MS1 run on Hf3Zr3Nb2N8 in C2/m, neutral nitrogen vacancy (V_{N}) (site 3 of 4), pure-element reservoirs, 48-atom supercell (remark: doubtful: it includes the strain energy of another functional's geometry) finished: defect formation enthalpy ΔH_f = 3.29 eV
r2SCAN run on ScHf3N2 in P-3m1 finished: electronic density of states near the Fermi level (within about 0.4 eV) = 0.648 states/eV per atom
HISS run on K2AgAuS2 in C2/m, (010) face, t_film = 9.5 Å finished: electron affinity χ = 1.95 eV
HSE06 run on beta-Ti3Au, manganese substitutional on titanium (Mn_{Ti}), sublattice concentration 1/24 finished: spin polarization P close to the Fermi level = -2.45 %, total magnetization of the cell = 3.183 μ_B, largest local magnetic moment (spin contribution) = 4.015 μ_B